Calculated properties

Formula	System	Functional	Remark	Elastic constant C44 [GPa]	Elastic constant C55 [GPa]	Elastic constant C66 [GPa]
polar orthorhombic (Pca21) HfO2 with Y on 12.5% of the cation sites and compensating vacancies on 3.12% of the O sites	(001) film at 0% biaxial strain, one quasi-random Hf28Y4O62 cell, single domain, axis 1 the long one and 3 along the polarization as counted from fluorite	DFT-r2SCAN	not checked against measurements	80	66	105
polar orthorhombic (Pca21) HfO2 with Ca on 3.12% of the cation sites and Nb on 6.25% of the cation sites	stress-free, one quasi-random Hf29Nb2CaO64 cell, single domain, axis 1 the long one and 3 along the polarization as counted from fluorite	r2SCAN+rVV10	not checked against measurements	95	96	137
ZrO₂:Sr (Pca2₁, 6.25% cation-site substitution, 3.12% of O sites vacant for charge balance)	single-domain (001) epitaxial film at 0% in-plane biaxial strain, single Zr₃₀Sr₂O₆₂ SQS, 1 ∥ long axis, 3 ∥ polarization defined relative to the fluorite phase	DFT (LDA)	not checked against measurements	81	76	102
Pca2₁ Hf₀.₅Zr₀.₅O₂ with La on 12.5% and Ta on 12.5% of the cation sites	zero stress, single Hf₁₂Zr₁₂La₄Ta₄O₆₄ SQS, single domain, axis 1 ∥ long axis, axis 3 ∥ P (fluorite reference)	r2SCAN+rVV10	not checked against measurements; the polar phase is strongly distorted	65	26	69
Pca2₁ ZrO₂ with Lu on 12.5% and Nb on 12.5% of the cation sites	zero stress, single Zr₂₄Lu₄Nb₄O₆₄ SQS, single domain, axis 1 ∥ long axis, axis 3 ∥ P (fluorite reference)	DFT-r2SCAN	not checked against measurements	81	74	113
ferroelectric Pca21-phase HfO₂ with uncompensated V_O (3.12% of O sites)	Hf₃₂O₆₂ supercell, -2% biaxial strain in the (001) film plane, monodomain, long axis in direction 1 and fluorite-referenced polarization in direction 3	r2SCAN+rVV10	not checked against measurements	102	110	159
Al,Si-codoped polar orthorhombic (Pca2_1) HfO₂ with Al on 6.25% and Si on 3.12% of the cation sites and compensating vacancies on 1.56% of the O sites	zero stress, single Hf₂₉Al₂SiO₆₃ SQS, single domain, axis 1 ∥ long axis, axis 3 ∥ P (fluorite reference)	DFT-PBEsol	not checked against measurements	70	23	89
polar orthorhombic (Pca21) HfO2 with Ce on 6.25% of the cation sites	(001) film at +2% biaxial strain, one quasi-random Hf30Ce2O64 cell, single domain, axis 1 the long one and 3 along the polarization as counted from fluorite	DFT (LDA)	not checked against measurements	89	81	116
polar orthorhombic (Pca21) Hf0.5Zr0.5O2	(001) film at -3% biaxial strain, one quasi-random Hf16Zr16O64 cell, single domain, axis 1 the long one and 3 along the polarization as counted from fluorite	DFT-r2SCAN	not checked against measurements	97	108	160
polar orthorhombic (Pca21) ZrO2 with uncompensated vacancies on 1.56% of the O sites	(111) film at -2% biaxial strain, Zr32O63 cell, single domain, axis 1 the long one and 3 along the polarization as counted from fluorite	r2SCAN+rVV10	not checked against measurements	91	100	137
Pca2₁ ZrO₂ with 6.25% Nb on cation sites and 3.12% N on anion sites	zero stress, single Zr₃₀Nb₂O₆₂N₂ SQS, single domain, axis 1 ∥ long axis, axis 3 ∥ P (fluorite reference)	DFT-HSE06	not checked against measurements	89	79	117
Pca2₁ Hf₀.₅Zr₀.₅O₂ with Lu on 6.25% and Ta on 6.25% of the cation sites	zero stress, single Hf₁₄Zr₁₄Lu₂Ta₂O₆₄ SQS, single domain, axis 1 ∥ long axis, axis 3 ∥ P (fluorite reference)	DFT (LDA)	not checked against measurements	90	96	136